Computed values

Q: What does r²SCAN and r²SCAN+rVV10 give for hexagonal KPb₂C₂O₆F (P6₃/mmc, #194)?
A: The static permittivity is 30.5.

Task: estimate the r²SCAN and HSE06 result for monoclinic SnAg₂F₇ (C2/c, #15).
Answer: static permittivity 12.9

Task: estimate the r²SCAN result for TlSCN (Pbcm).
Answer: static permittivity 21.7

Task: estimate the r²SCAN+U and HSE06 result for tetragonal FeSr₂O₃Cl (P4/nmm, #129).
Answer: static permittivity 15.0

Task: estimate the r²SCAN and r²SCAN+rVV10 result for tetragonal CdSe (cadmium selenide) (P4₂/mnm, #136) (remark: has imaginary modes).
Answer: static permittivity 9.2
In experiments on CdSe (P63mc), the static permittivity is 10.2 (300 K, for longitudinal acoustic mode).

Task: estimate the r²SCAN result for orthorhombic BaK₄Si₃O₉ (Ama2, #40).
Answer: static permittivity 8.3

Q: What does r²SCAN and r²SCAN+rVV10 give for rhombohedral DyNaSe₂ (R3̄m, #166)?
A: The static permittivity is 13.0.

Q: What does r²SCAN and HSE06 give for thiospinel MnCo₂S₄?
A: The static permittivity is 10.4.

Q: What does r²SCAN and HSE06 give for triclinic NbLi₈O₆ (P1̄, #2)?
A: The static permittivity is 13.1.

Task: estimate the r²SCAN result for orthorhombic Ba₂GeO₄ (barium orthogermanate) (Pnma, #62).
Answer: static permittivity 10.7

Task: estimate the r²SCAN result for orthorhombic La₃BO₃N₂ (Pnma, #62).
Answer: static permittivity 24.7

Task: estimate the r²SCAN+U and HSE06 result for rhombohedral Ni₇Sr₉O₂₁ (R3̄c, #167).
Answer: static permittivity 16.3

Task: estimate the r²SCAN+U and HSE06 result for monoclinic Ga₂InCoO₆ (C2/c, #15).
Answer: static permittivity 12.3

Task: estimate the r²SCAN result for orthorhombic LiSi₂N₃ (Cmc2₁, #36).
Answer: static permittivity 8.4

Q: What does r²SCAN give for orthorhombic ZnMg₅N₄ (Pmmn, #59)?
A: The static permittivity is 14.0.

Q: What does r²SCAN give for TiGeO4 (I-4m2)?
A: The static permittivity is 16.4.